Ir(111)-(2×2) with 0.25 ML of O in fcc sites, Cl atom (bonded to Si) of intact adsorbed SiMe2Cl2, surface coverage 0.98 nm⁻² | r²SCAN on r²SCAN+rVV10 geometries (remark: at best metastable, as a reacted form is lower) | atoms-in-molecules (AIM) charge on Cl in the ground state -0.75 e
clean AlAs(110), neutral Si atom on Al's site, 1.36 nm² cell | r²SCAN+rVV10 | top-layer Si Bader charge 0.83 e | Bader charge of the Si atom in the second atomic layer 1.20 e | net atomic charge of Si from Bader analysis, third layer 1.19 e | q(Si), Bader, 4th atomic layer 1.22 e | net Bader charge on the Si atom in the sixth atomic layer 1.20 e
CH3CH2OH* dissociation to CH2CH2OH* + H* on CH2CHCH2/Mo(110) with 2.7 CH2CHCH2 species/nm², slab area 1.12 × 10⁻¹⁴ cm² per cell | harmonic transition-state theory on optB88-vdW//rev-vdW-DF2 (remark: the same calculation in rev-vdW-DF2 missed its lab check on clean surfaces' barriers; any barrier to entering the layer is left out) | log10 of the reactive sticking probability at 300 °C, assuming no blocking by the layer -3.7
amorphous indium gallium zinc oxide with an atomic ratio of In:Ga:Zn = 1:1:2, O atom (neighbours Zn at 1.91 Å (which has 3 O), Ga at 1.92 Å (4 O), In at 2.22 Å (6 O), Zn at 2.30 Å (3 O); 2.72 Å from the defect) at an O vacancy holding one H (charge -1; as H on metal; the missing O was bonded to 1 In and 3 Zn; nearest metals Zn at 1.7 Å, In at 1.8 Å, Zn at 2.2 Å, Zn at 2.5 Å and Zn at 3.5 Å) | r²SCAN ΔSCF (remark: not checked against measurements; a learned potential made the glass; it may ionize in a larger cell; metals trap two of the electrons, and in HSE06 such forms are almost never as stable as charge +1; without the cell's charged background, about 0.2 eV higher per unit of positive charge) | O 1s core-level shift (CLS) from the mean O binding energy in the pristine film 0.29 eV
Ga7AlAs8 (space group F-43m), Rh on Al's site, an ordered alloy | r2SCAN | shortest Rh–As separation, defect charge +2 2.37 Å | Rh displacement from the ideal lattice site, charge state +2 0.05 Å | shortest Rh–As separation, defect charge +1 2.39 Å | Rh displacement from the ideal lattice site, charge state +1 0.00 Å | shortest Rh–As separation, defect charge -2 2.39 Å | Rh displacement from the ideal lattice site, charge state -2 0.11 Å
4H-SiC(0001):OH, with a 1:1 ratio of OH to top-layer Si atoms, ordered monolayer of the aminosilane C16H34F3NSi (O-H* + R-SiMe2(NMe2) → O-SiMe2R* + HNMe2, R = 12,12,12-trifluorododecyl), 2.04 molecules per square nanometre, with 1 in the computational cell | rev-vdW-DF2 (remark: this kind of calculation missed its lab check; on the hexagonally stacked one of this polytype's two terraces; the reference surface relaxed to a lower form) | monolayer height, measured from the uncoated surface's highest atom to the molecules' highest atom with H omitted 9.9 Å
the reaction MoO(NH2)Cl3* + H* → MoO(NH2)Cl2* + HCl* on Mo/N-terminated β-Mo2N(001) | harmonic transition-state theory on optB88-vdW//rev-vdW-DF2 (remark: the same calculation in rev-vdW-DF2 missed its lab check on barriers; a much lower path may exist; the path's real top is probably higher; only an estimate, as no saddle converged) | common logarithm of the rate constant of the forward reaction in s⁻¹ per site, at 200 °C and unit coverages -33.2 | common logarithm of the rate constant of the forward reaction in s⁻¹ per site, at 300 °C and unit coverages -25.1 | common logarithm of the rate constant of the forward reaction in s⁻¹ per site, at 400 °C and unit coverages -19.3 | log10 kb (s⁻¹ per site, unit coverages) at 300 °C -16.2
bare GaN(10-10) surface, ordered monolayer of the carboxylic acid C7HF5O2 (R-COOH → RCOO* + H*, R = pentafluorophenyl, H* on a surface anion), 4.06 molecules per square nanometre, with 2 in the computational cell | rev-vdW-DF2 (remark: this kind of calculation missed its lab check) | monolayer height, measured from the uncoated surface's highest atom to the molecules' highest atom with H omitted 7.7 Å